ordered W0.75Mo0.25S2 (space group Pmm2), -1.5% (010) biaxial strain by PET-OMat-S+D3(BJ) (machine-learned potential) -> energy relative to the unstrained cell 6.711 meV/atom, mean in-plane stress, positive in tension -4.179 GPa
CsSnCl2Br (space group P4/mmm), +1% (001) biaxial strain by DFT-PBEsol -> energy relative to the unstrained cell 1.488 meV/atom, mean in-plane stress, positive in tension 0.617 GPa
Cd2ZnTe3 (space group I-4m2), -1% (001) biaxial strain by DFT-PBE -> energy relative to the unstrained cell 1.053 meV/atom, mean in-plane stress, positive in tension -0.460 GPa
InGa2PBi2 (space group I-4m2), biaxially strained by +3% in the (001) plane, cell otherwise fixed by PET-OMAD-S (machine-learned potential) -> energy relative to the unstrained cell 14.98 meV/atom, mean in-plane stress, positive in tension 2.569 GPa